Hf2Fe3Sn in P63/mmc, #194, neutral iron on the tin site, 36-atom cell, μ_i = μ_i(pure element) | r2SCAN+rVV10 | ΔE_f: 0.2 eV
WCrFeAl (110) in F-43m, #216, t_film = 6.2 Å | HSEsol | theoretical band gap E_g: 0.0 eV
SrCaNI in R3m, #160, neutral strontium vacancy, supercell of 28 atoms | r2SCAN+rVV10 | theoretical width of the largest electronic gap close to E_F: 1.966 eV | theoretical HOMO-LUMO gap: 0.371 eV
La2RhAl4Ge2 (100) in I4/mmm, #139, t_film = 8.5 Å | N12 | theoretical band gap E_g: 0.0 eV